Computed values

With r²SCAN, we obtain for ZrTi$_{2}$Ni$_{4}$Sb$_{4}$ in I$\bar{4}$2m, tetragonal a mean Bader charge (Zr) of 1.56 e, a mean Bader charge (Ti) of 1.41 e, a mean Bader charge (Ni) of -0.73 e and a mean Bader charge (Sb) of -0.36 e. Calculations on Tl3Sr2PaTe6 in C2/m with r2SCAN+rVV10 yield a mean Bader charge (Tl) of 0.49 e, a mean Bader charge (Sr) of 1.47 e, a mean Bader charge (Pa) of 1.91 e and a mean Bader charge (Te) of -1.05 e. Calculations on C$_{7}$H$_{7}$NS$_{4}$W in P$\bar{1}$, triclinic with r2SCAN+rVV10 yield a mean Bader charge (N) of -1.37 e, a mean Bader charge (H) of 0.09 e, a mean Bader charge (W) of 1.91 e, a mean Bader charge (C) of 0.12 e and a mean Bader charge (S) of -0.50 e. With r²SCAN, we obtain for MnAmS3 in Pnma a mean Bader charge (Mn) of 1.33 e, a mean Bader charge (Am) of 1.66 e and a mean Bader charge (S) of -1.00 e. With r²SCAN, we obtain for Zr$_{10}$MnSb$_{5}$ in I422, tetragonal a mean Bader charge (Zr) of 0.96 e, a mean Bader charge (Mn) of -1.02 e and a mean Bader charge (Sb) of -1.72 e. Calculations on Ba$_{10}$CuZn$_{4}$W$_{5}$O$_{30}$ in P$\bar{1}$, triclinic with r2SCAN+U yield a mean Bader charge (Ba) of 1.60 e, a mean Bader charge (Cu) of 1.29 e, a mean Bader charge (Zn) of 1.40 e, a mean Bader charge (W) of 3.14 e and a mean Bader charge (O) of -1.29 e. Calculations on RbV2SbO8 in C2/m with r²SCAN yield a mean Bader charge (Rb) of 0.91 e, a mean Bader charge (V) of 2.28 e, a mean Bader charge (Sb) of 3.18 e and a mean Bader charge (O) of -1.08 e. With r²SCAN, we obtain for SrIr$_{2}$SnSb in P4/nmm, tetragonal a mean Bader charge (Sr) of 1.42 e, a mean Bader charge (Ir) of -1.15 e, a mean Bader charge (Sn) of 0.54 e and a mean Bader charge (Sb) of 0.33 e. With r²SCAN, we obtain for MgSc$_{5}$N$_{6}$ in C2/m, monoclinic a mean Bader charge (Mg) of 1.71 e, a mean Bader charge (Sc) of 1.89 e and a mean Bader charge (N) of -1.86 e. With r2SCAN+rVV10, we obtain for C$_{18}$H$_{20}$ in P2$_{1}$/c, monoclinic a mean Bader charge (C) of -0.02 e and a mean Bader charge (H) of 0.02 e. With r²SCAN, we obtain for La$_{3}$Pd$_{4}$Ag$_{2}$ in C2/m, monoclinic a mean Bader charge (La) of 1.54 e, a mean Bader charge (Pd) of -0.94 e and a mean Bader charge (Ag) of -0.43 e. Calculations on V$_{5}$RhPt$_{4}$ in P4/mmm, tetragonal with r²SCAN yield a mean Bader charge (V) of 1.10 e, a mean Bader charge (Rh) of -1.05 e and a mean Bader charge (Pt) of -1.11 e. With r²SCAN, we obtain for Sr$_{3}$TaO$_{6}$ in P2$_{1}$/c, monoclinic a mean Bader charge (Sr) of 1.61 e, a mean Bader charge (Ta) of 3.00 e and a mean Bader charge (O) of -1.31 e. Calculations on LaAg$_{12}$ in I4/mmm, tetragonal with r²SCAN yield a mean Bader charge (La) of 1.64 e and a mean Bader charge (Ag) of -0.14 e. With r²SCAN, we obtain for AuHfN in I4/mmm, tetragonal a mean Bader charge (Au) of -0.60 e, a mean Bader charge (Hf) of 2.33 e and a mean Bader charge (N) of -1.73 e. With r²SCAN, we obtain for MgAg$_{6}$In in Amm2, orthorhombic a mean Bader charge (Mg) of 1.56 e, a mean Bader charge (Ag) of -0.34 e and a mean Bader charge (In) of 0.46 e. With r²SCAN, we obtain for Zr3Co in Pnma a mean Bader charge (Zr) of 0.70 e and a mean Bader charge (Co) of -2.10 e. Calculations on Sc$_{5}$Rh$_{4}$Si$_{6}$ in Immm, orthorhombic with r²SCAN yield a mean Bader charge (Sc) of 1.59 e, a mean Bader charge (Rh) of -1.32 e and a mean Bader charge (Si) of -0.44 e. With r2SCAN+rVV10, we obtain for BiS in Cm, monoclinic a mean Bader charge (Bi) of 0.92 e and a mean Bader charge (S) of -0.92 e. Calculations on Sr$_{2}$NiGa$_{2}$ in C2/m, monoclinic with r²SCAN yield a mean Bader charge (Sr) of 1.28 e, a mean Bader charge (Ni) of -0.87 e and a mean Bader charge (Ga) of -0.85 e. With r²SCAN, we obtain for ScRhSn in P63/mmc a mean Bader charge (Sc) of 1.53 e, a mean Bader charge (Rh) of -1.33 e and a mean Bader charge (Sn) of -0.20 e. Calculations on Na3Sc2PuSe6 in C2/m with r²SCAN yield a mean Bader charge (Na) of 0.86 e, a mean Bader charge (Sc) of 1.82 e, a mean Bader charge (Pu) of 1.73 e and a mean Bader charge (Se) of -1.33 e. With r²SCAN, we obtain for Mg2Ti3O8 in P63mc a mean Bader charge (Mg) of 1.76 e, a mean Bader charge (Ti) of 2.33 e and a mean Bader charge (O) of -1.31 e. Calculations on Sr$_{2}$AuAl in Amm2, orthorhombic with r²SCAN yield a mean Bader charge (Sr) of 1.29 e, a mean Bader charge (Au) of -2.40 e and a mean Bader charge (Al) of -0.19 e.